According to a test of r²SCAN+U's magnetic order (no splitting calculated), FeCuLiF6 in P4_2nm has a mean AM spin splitting at the HSE06 level of 0.000 eV.
According to a test of r²SCAN+U's magnetic order (no splitting calculated), Fe2TiO5 in C2/c has a mean AM spin splitting at the HSE06 level of 0.000 eV.
According to a study of an altermagnet's splitting in HSE06 (with r²SCAN+U's k-mesh correction), FeNF3 in I4_1md has a mean AM spin splitting at the HSE06 level of 0.090 eV.
At the a test of r²SCAN+rVV10's magnetic order (no splitting calculated) level, CrCuRbF6 in C2 shows a mean AM spin splitting at the HSE06 level of 0.000 eV.
At the a study of an altermagnet's splitting in HSE06 (with r²SCAN's k-mesh correction) level, Ni2Mg4SiO8 in I4/mmm (remark: from a coarse k-mesh) shows a mean AM spin splitting at the HSE06 level of 0.064 eV.
At the a test of r²SCAN's magnetic order (no splitting calculated) level, AuCuTlO4 in C2/c shows a mean AM spin splitting at the HSE06 level of 0.000 eV.
At the a test of r²SCAN+U's magnetic order (no splitting calculated) level, MnPbO4 in I4_1md shows a mean AM spin splitting at the HSE06 level of 0.000 eV.
According to a test of r²SCAN's magnetic order (no splitting calculated), AgO2 in R-3m has a mean AM spin splitting at the HSE06 level of 0.000 eV.
According to a test of r²SCAN's magnetic order (no splitting calculated), TcNa2F6 in P4_2/mnm has a mean AM spin splitting at the HSE06 level of 0.000 eV.
According to a study of an altermagnet's splitting in HSE06 (with r²SCAN's k-mesh correction), MnCaSrSb2 in Cc (remark: from a coarse k-mesh) has a mean AM spin splitting at the HSE06 level of 0.024 eV.
At the a test of r²SCAN's magnetic order (no splitting calculated) level, RuCrBaH7 in P4_2/mmc shows a mean AM spin splitting at the HSE06 level of 0.000 eV.
At the a study of an altermagnet's splitting in HSE06 (with r²SCAN's k-mesh correction) level, CrMnZnO4 in C2/c (remark: from a coarse k-mesh) shows a mean AM spin splitting at the HSE06 level of 0.057 eV.